Sc$_{2}$MoO$_{6}$ (P321), temperature: 300 | Boltzmann equation in r²SCAN+U | average lattice thermal conductivity at 300 K from the Boltzmann transport equation with r2SCAN+U: 2.94 W m⁻¹ K⁻¹ | minimum over directions of the lattice thermal conductivity κ$_{l}$ at 300 K from Boltzmann transport using r2SCAN with a Hubbard U correction: 2.88 W m⁻¹ K⁻¹ | κ$_{L}$,max/κ$_{L}$,min at 300 K from the r²SCAN+U phonon BTE: 1.06 | mean relative phonon linewidth at 300 K (BTE, r2SCAN+U): 3.70 % | off-diagonal share of the phonon thermal conductivity at 300 K in an r2SCAN+U BTE calculation: 25.00 %
Tl$_{2}$BaSnTe$_{4}$ (I$\bar{4}$2m) | HSE06 hybrid DFT | calculated band gap: 1.1 eV
PrHfSbO$_{6}$ (P312) | r2SCAN meta-GGA | bulk modulus B$_{0}$: 145 GPa
SnVO$_{4}$ (P$\bar{4}$2$_{1}$m) | r²SCAN+U | bulk modulus B$_{0}$: 233 GPa
FeC3O3S (P-1) | HSE06 hybrid DFT | calculated lowest direct bandgap: 3.67 eV
Tl$_{2}$BeGeTe$_{4}$ (I$\bar{4}$2m) | DD-r²SCANH with spin-orbit coupling | lowest direct band-to-band transition energy minus band gap in DD-r2SCANH: 0.03 eV
GeSiTe$_{3}$ (10$\bar{1}$2) surface (P$\bar{3}$1m) | r²SCAN+D4 | specific surface energy: 0.2 J/m2
Ti$_{3}$ZnO (Pm$\bar{3}$m) | r2SCAN meta-GGA | ΔH$_{f}$: -1.2 eV atom⁻¹